| formula | space group | case | functional | remark | result |
|---|---|---|---|---|---|
| tantalum niobium carbide Ta4Nb2C5 | C2/m, monoclinic | (10-1) face | RPBE | - | DFT (RPBE) adsorption energy for H* -0.29 eV; ΔE_ads(OH) at the RPBE level -0.875 eV; DFT-RPBE adsorption energy of atomic hydrogen minus that of OH 0.59 eV |
| Mg2Ni3Si | R-3m | - | RPBE | - | DFT (RPBE) adsorption energy for H* -0.73 eV; DFT (RPBE) adsorption energy for S* -2.41 eV; hydrogen adsorption energy minus sulfur adsorption energy calculated with the RPBE functional 1.68 eV |
| strontium iridium germanide SrIr4Ge6 | I-42m, tetragonal | - | RPBE | - | DFT (RPBE) adsorption energy for H* -0.63 eV; ΔE_ads(CO) at the RPBE level -1.958 eV; DFT-RPBE adsorption energy of atomic hydrogen minus that of CO 1.33 eV |
| Sc2SbS(111) surface | Pnma, orthorhombic | - | RPBE | - | DFT (RPBE) adsorption energy for H* -0.64 eV; ΔE_ads(NH2) at the RPBE level -1.53 eV; DFT-RPBE adsorption energy of atomic hydrogen minus that of NH2 0.89 eV |
| Y-Ni-Cu compound Y2Ni5Cu5 | Pmmm, orthorhombic | (001) face | RPBE | - | DFT (RPBE) adsorption energy for H* -0.59 eV |
| K-Mg-Al compound KMg3Al8 | P3m1, trigonal | (0001) face | RPBE | - | DFT (RPBE) adsorption energy for H* -0.02 eV |
| LaCu | Pnma | - | RPBE | −0.74 eV on another face | DFT (RPBE) adsorption energy for H* -0.448 eV |
| titanium tungsten carbide Ti3WC4 | R-3m, rhombohedral | (01-18) face | RPBE | - | DFT (RPBE) adsorption energy for H* -0.17 eV; DFT (RPBE) adsorption energy for N* 0.29 eV; hydrogen adsorption energy minus nitrogen adsorption energy calculated with the RPBE functional -0.46 eV |
| TbCuZn2 | Cmcm | (010) surface | RPBE | - | DFT (RPBE) adsorption energy for H* -0.37 eV; ΔE_ads(CH3) at the RPBE level 0.59 eV; DFT-RPBE adsorption energy of atomic hydrogen minus that of CH3 -0.97 eV |
| iridium germanide Ir3Ge7 | Im-3m, cubic | - | RPBE | - | DFT (RPBE) adsorption energy for H* -0.10 eV; ΔE_ads(OH) at the RPBE level -0.16 eV; DFT-RPBE adsorption energy of atomic hydrogen minus that of OH 0.06 eV |
| Y-Mg-Zn compound Y3MgZn4 | P4/mmm, tetragonal | (110) face | RPBE | - | DFT (RPBE) adsorption energy for H* -0.62 eV; ΔE_ads(OH) at the RPBE level -2.01 eV; DFT-RPBE adsorption energy of atomic hydrogen minus that of OH 1.38 eV |
| yttrium nickel silicide Y2Ni12Si7 | P-6, hexagonal | - | RPBE | - | DFT (RPBE) adsorption energy for H* -0.69 eV; ΔE_ads(CH3) at the RPBE level 0.28 eV; DFT-RPBE adsorption energy of atomic hydrogen minus that of CH3 -0.97 eV |